DFT results

Crystal; System; Functional; Remark; Result
unsupported 8-cation-layer (011) slab cleaved from ferroelectric o-HfO2 (Pca21); polar axis ∥ c, double-sided NH3 adsorption at 1 per 37 Å² per face; r2SCAN+rVV10; "not checked against measurements; it may have no barrier to the lower form; only metastable"; "polar displacement in the film's middle as a share of the bulk's (along the bulk's direction) 67 %; polar displacement of the cations relative to the anions in the film's middle (in-plane magnitude) 0.201 Å; polar displacement of the cations relative to the anions in the film's middle (toward the positive face) 0.072 Å"
unsupported 8-cation-layer (011) slab cleaved from ferroelectric o-ZrO2 (Pca21); polar along c, each face carrying 3 × 2 F in place of 3 O per 38 Å²; r2SCAN+rVV10; not checked against measurements; "polar displacement in the film's middle as a share of the bulk's (along the bulk's direction) 52 %; polar displacement of the cations relative to the anions in the film's middle (in-plane magnitude) 0.149 Å; polar displacement of the cations relative to the anions in the film's middle (toward the positive face) 0.066 Å"
unsupported 5-cation-layer (111) slab cleaved from ferroelectric o-Hf0.5Zr0.5O2 (Pca21); polar axis c, Hf and Zr in alternate planes, at +3% biaxial strain, with 1 × (OH⁻ added on the positive face and H⁺ added on the negative face) per 48 Å² cell; r2SCAN+rVV10; not checked against measurements; "polar displacement in the film's middle as a share of the bulk's (along the bulk's direction) 112 %; polar displacement of the cations relative to the anions in the film's middle (in-plane magnitude) 0.224 Å; polar displacement of the cations relative to the anions in the film's middle (toward the positive face) 0.158 Å"
free-standing wurtzite (P6_3mc) GaN(10-10) slab with 6 cation layers; 2×1 supercell, 2 HF adsorbed on each surface per 33 Å² cell; r2SCAN+rVV10; not checked against measurements; "polar displacement in the film's middle as a share of the bulk's (along the bulk's direction) 100 %; polar displacement of the cations relative to the anions in the film's middle (in-plane magnitude) 0.640 Å; polar displacement of the cations relative to the anions in the film's middle (out-of-plane magnitude) 0.000 Å"
free-standing wurtzite (P6_3mc) ZnO(10-10) slab with 6 cation layers; 2×1 supercell, 2 NH3 adsorbed on each surface per 34 Å² cell; r2SCAN+rVV10; not checked against measurements; "polar displacement in the film's middle as a share of the bulk's (along the bulk's direction) 100 %; polar displacement of the cations relative to the anions in the film's middle (in-plane magnitude) 0.624 Å; polar displacement of the cations relative to the anions in the film's middle (out-of-plane magnitude) 0.001 Å"